First-principles data

Ba2Pt3AuGe4 [P-4m2] by r²SCAN -> interband ε2 (3 eV) 6.4, interband ε2 (5 eV) 7.0
Au2TiAl [Fm-3m, no. 225] by r²SCAN -> states at the Fermi level per eV per atom of its element (Au 5d) 0.080, states at the Fermi level per eV per atom of its element (Ti 3d) 1.19, states at the Fermi level per eV per atom of its element (Al 3p) 0.22